DFT results

| Crystal | Space group | System | Functional | Remark | Result |
|---|---|---|---|---|---|
| Ba2ScTaS6(11-20) slab | R-3 | 10.6 Å slab | PBE | - | CBM depth below vacuum 4.88 eV |
| silver | - | slab cut parallel to the (0001) plane, approximately 14 Å thick, with Ti on the outermost Ag sites | PBE | - | magnetic moment per atom 0.31 μ_B/atom |
| antimony telluride | R-3m | isolated sheet, layer count 3 | PBE+D3(BJ) | - | cleaving energy 0.48 J/m2 |
| Sr3CaAl6O13 | R3m | - | PBE | - | calculated band gap Eg 3.57 eV |
| MgAg2La | - | slab cut parallel to the (110) plane, thickness: approx. 10 Å, indexing: ordered cell, substitution: Pb for outermost La | PBEsol | - | D(E) averaged from about 0.2 eV below to about 0.2 eV above EF 0.325 states/eV per atom |
| LaCu2Si2(100) slab | I4/mmm | 4.2 Å slab | PBE | - | mean nearest-neighbour distance 2.498 Å; extent of the slab's atomic coordinates along the surface normal 2.076 Å; separation of the closest pair of atoms 2.367 Å |
| GaAl2SbAs2 | P3m1 | (11-20) surface, 6.3 Å film | rev-vdW-DF2 | - | CBM depth below vacuum 4.99 eV |
| GeSi3 | P1 | - | HSE06 | - | calculated widest gap in the density of states around EF 1.182 eV; calculated energy separation between the highest filled and lowest empty states 1.182 eV |
| TiSSe | P63mc | sheet, 1 layer | vdW-DF2 | - | D(E) averaged from about 0.2 eV below to about 0.2 eV above EF 0.239 states/eV per atom |
| W2V2S5Te3 | Cm | neutral S vacancy (site 2 of 5), 24-atom cell, from the pure elements | SevenNet-0 (machine-learned potential) | doubtful: it includes the strain energy of another functional's geometry | formation energy E_f 2.65 eV |
| L12 Ag3Au(111) slab | - | 9.4 Å slab | SevenNet-l3i5 (machine-learned potential) | - | surface energy per unit area 0.71 J/m2 |
| Sn3GeO8 | Cmmm | Ga_Sn (site 2 of 2), 1 in every 6 substituted | PBEsol | - | energy of substitution 1.47 eV |